Relaxed structures from a DFT study of these cases:
- Ir in place of one Ni atom 0.7 Å below the Si-terminated NiSi2(111) surface
- Ir in place of one Ni atom 3.8 Å below the Si-terminated NiSi2(111) surface

They can include metastable forms, forms that only their symmetry keeps from distorting, and reference structures, such as a clean host or a free molecule. Many lattices were held, and may come from another functional. Learned potentials proposed many of the starting structures, and made any amorphous part.

A slab (1 Ir, 15 Ni and 32 Si atoms), relaxed in rev-vdW-DF2 with the first 16 atoms held:
48
Lattice="7.6835 0 0 -3.8417 6.6541 0 0 0 24.5" pbc="T T F"
Si 0 2.218 5.5
Si 3.842 2.218 5.5
Si -1.921 5.545 5.5
Si 1.921 5.545 5.5
Ni 1.921 1.109 6.284
Ni 5.763 1.109 6.284
Ni 0 4.436 6.284
Ni 3.842 4.436 6.284
Si 0 0 7.068
Si 3.842 0 7.068
Si -1.921 3.327 7.068
Si 1.921 3.327 7.068
Si 1.921 1.109 8.637
Si 5.763 1.109 8.637
Si 0 4.436 8.637
Si 3.842 4.436 8.637
Ni 0 0 9.4
Ni -1.92 3.328 9.426
Ni 1.92 3.328 9.426
Ni 0 6.653 9.426
Si 0 2.211 10.22
Si 3.842 2.218 10.228
Si -1.927 5.549 10.22
Si 1.927 5.549 10.22
Si 0 0 11.755
Si -1.921 3.328 11.792
Si 1.919 3.328 11.792
Si -0.001 6.653 11.792
Ni -0.001 2.203 12.573
Ni 3.84 2.218 12.589
Ni -1.935 5.553 12.573
Ni 1.933 5.553 12.573
Si -0.001 4.436 13.327
Si 1.921 1.11 13.377
Si 5.761 1.11 13.376
Si 3.841 4.435 13.377
Si -0.001 2.134 14.937
Si 3.84 2.218 14.947
Si -1.995 5.587 14.937
Si 1.993 5.587 14.936
Ni 1.926 1.113 15.711
Ni 5.753 1.113 15.71
Ir -0.001 4.436 15.726
Ni 3.84 4.428 15.71
Si 3.84 0.069 16.449
Si 1.979 3.292 16.449
Si 5.702 3.293 16.448
Si 7.68 0 16.454

A slab (1 Ir, 15 Ni and 32 Si atoms), relaxed in rev-vdW-DF2 with the first 16 atoms held:
48
Lattice="7.6835 0 0 -3.8417 6.6541 0 0 0 24.5" pbc="T T F"
Si 0 2.218 5.5
Si 3.842 2.218 5.5
Si -1.921 5.545 5.5
Si 1.921 5.545 5.5
Ni 1.921 1.109 6.284
Ni 5.763 1.109 6.284
Ni 0 4.436 6.284
Ni 3.842 4.436 6.284
Si 0 0 7.068
Si 3.842 0 7.068
Si -1.921 3.327 7.068
Si 1.921 3.327 7.068
Si 1.921 1.109 8.637
Si 5.763 1.109 8.637
Si 0 4.436 8.637
Si 3.842 4.436 8.637
Ni 3.86 0.011 9.413
Ni 7.665 0.011 9.413
Ni 1.921 3.327 9.447
Ni 5.762 3.306 9.413
Si -1.921 5.545 10.158
Si 0.003 2.22 10.255
Si 3.838 2.22 10.255
Si 1.921 5.541 10.255
Si 3.898 0.033 11.775
Si 7.627 0.033 11.776
Si 1.921 3.327 11.814
Si 5.762 3.262 11.776
Ni 0.004 2.22 12.62
Ni 3.837 2.221 12.619
Ir -1.92 5.546 12.611
Ni 1.921 5.54 12.619
Si 5.762 1.109 13.375
Si 3.788 4.406 13.45
Si 1.921 1.172 13.45
Si 0.054 4.405 13.45
Si 0.004 2.221 15.001
Si 3.837 2.221 15.001
Si 1.921 5.541 15.001
Si -1.921 5.546 15.09
Ni 5.762 1.109 15.682
Ni 1.921 1.128 15.779
Ni 0.016 4.427 15.779
Ni 3.825 4.427 15.778
Si 3.85 0.005 16.465
Si 7.675 0.005 16.465
Si 1.921 3.328 16.488
Si 5.762 3.318 16.465
